Task: estimate the r2SCAN result for grain-boundary diffusion of the Al self-interstitial atom in CsCl-type RuAl along the Σ3 (112) symmetric [1-10] tilt boundary (remark: not checked against measurements; the defect's lowest form includes an antisite, and might come apart).
Answer: defect segregation energy with respect to bulk RuAl (negative = bound) -0.94 eV